Computed values

| Formula | Space group | Theory | Result |
|---|---|---|---|
| Ca2ScGaSe5 | Cmc21 | r²SCAN+SOC | valence split off energy 0.31 eV; valence spin splitting 0.00 meV; valence spin splitting coefficient α 0.11 eV Å; conduction spin splitting 0.00 meV |
| CuAlGeSe₄ | I4̄ | r²SCAN+SOC | valence split off energy 0.17 eV; valence spin splitting 0.00 meV; valence spin splitting coefficient α 0.16 eV Å; conduction spin splitting 0.00 meV; conduction spin splitting coefficient α 0.21 eV Å |
| LuTeI | P3m1 | r²SCAN+SOC | valence split off energy 0.87 eV; valence spin splitting 6 meV; conduction spin splitting 4 meV; conduction spin splitting coefficient α 0.27 eV Å |
| FrRb₂TaTe₄ | I4̄2m | r²SCAN+SOC | valence split off energy 0.41 eV; valence spin splitting 4 meV; valence spin splitting coefficient α 0.12 eV Å; conduction spin splitting 2 meV; conduction spin splitting coefficient α 0.10 eV Å |
| Li₂HgBr₄ | I4̄ | r²SCAN+SOC | valence split off energy 0.43 eV; valence spin splitting 0.00 meV; conduction spin splitting 0.00 meV |
| CaLaBiTe | R3m | r²SCAN+SOC | valence split off energy 1.50 eV; valence spin splitting 0.00 meV; conduction spin splitting 20 meV; conduction spin splitting coefficient α 0.55 eV Å |
| (NH4)2SnCl6 | Fm-3m | r²SCAN+SOC | valence split off energy 0.069 eV; valence spin splitting 0.00 meV; valence spin splitting coefficient α 0.00 eV Å; conduction spin splitting 0.00 meV; conduction spin splitting coefficient α 0.00 eV Å |
| HgS (mercury(II) sulfide) | I4̄3m | r²SCAN+SOC | valence split off energy 0.093 eV; valence spin splitting 3 meV; conduction spin splitting 0.00 meV |
| half-Heusler ZrNiGe | F-43m | r²SCAN+SOC | valence split off energy 0.025 eV; valence spin splitting 0.00 meV; conduction spin splitting 0.00 meV |
| CuAlI₂Br₂ | C2 | r²SCAN+SOC | valence split off energy 0.15 eV; valence spin splitting 4 meV; valence spin splitting coefficient α 0.12 eV Å; conduction spin splitting 0.00 meV; conduction spin splitting coefficient α 0.09 eV Å |
| Mg₂HgZn₂Se₅ | I4̄m2 | r²SCAN+SOC | valence split off energy 0.31 eV; valence spin splitting 1 meV; valence spin splitting coefficient α 0.07 eV Å; conduction spin splitting 0.00 meV; conduction spin splitting coefficient α 0.07 eV Å |
| RaSrTe₂ | R3̄m | r²SCAN+SOC | valence split off energy 0.88 eV; valence spin splitting 0.00 meV; valence spin splitting coefficient α 0.00 eV Å; conduction spin splitting 0.00 meV; conduction spin splitting coefficient α 0.00 eV Å |